First-principles data

Calculations on Sc2O3 in Pbcn with HSE06 yield a calculated E<sub>g</sub> (direct) of 5.476 eV. In the lab, Sc2O3 (Ia-3) shows a band gap of 5.7 eV.
With HSE06, we obtain for tetragonal AlBAs<sub>2</sub> in P-4m2 ((001)-plane biaxial strain: +0.5%) a calculated E<sub>g</sub> (direct) of 1.460 eV.
With HSE06, we obtain for ScGaAl2N4 in P4mm (at 4 GPa) a calculated E<sub>g</sub> (direct) of 1.867 eV.
Calculations on cubic ordered Mg<sub>0.75</sub>Hg<sub>0.25</sub>S in P-43m (under 3 GPa) with DD-RSH-CAM yield a calculated E<sub>g</sub> (direct) of 3.744 eV.
Calculations on MgSn4SeTe4 in I4mm with HSE06 yield a calculated E<sub>g</sub> (direct) of 0.217 eV.
Calculations on RbIrSe2 in R3m with PBEsol yield a calculated E<sub>g</sub> (direct) of 1.050 eV.
With B3PW91, we obtain for wurtzite BeO in P63mc (-1.5% uniaxial strain along [0001]) a calculated E<sub>g</sub> (direct) of 9.895 eV. In the lab, unstrained BeO (P63mc) shows a band gap of 10.6 eV.
Calculations on cubic Sr<sub>6</sub>GeO<sub>8</sub> in Fm-3m with HSE06 yield a calculated E<sub>g</sub> (direct) of 3.333 eV.
Calculations on cubic PbZn<sub>2</sub>O<sub>4</sub> in Fd-3m with HSE12 yield a calculated E<sub>g</sub> (direct) of 1.632 eV, a VRH shear modulus G of 47.07 GPa, a VRH-averaged elastic modulus E of 128.8 GPa, an elastic tensor component C<sub>11</sub> of 190.3 GPa, an elastic tensor component C<sub>12</sub> of 148.0 GPa and an elastic tensor component C<sub>44</sub> of 79.76 GPa.
With DD-r²SCANH, we obtain for rhombohedral LuLaZnSiO<sub>6</sub> in R3 a calculated E<sub>g</sub> (direct) of 7.602 eV.
With DD-RSH-CAM, we obtain for Ba2NF in R-3m (at 6 GPa) a calculated E<sub>g</sub> (direct) of 2.324 eV.
With rSCAN, we obtain for rhombohedral Ag<sub>2</sub>SrSe<sub>2</sub> in R-3m a calculated E<sub>g</sub> (direct) of 0.412 eV.